- Pt1 Sb1 Sr1 (P-6m2): DFT (r2SCAN) average DOS within approximately ±0.4 eV of the Fermi level 0.461 states/eV per atom, maximum zone-centre phonon frequency ω_max of the modelled cell 196.6 1/cm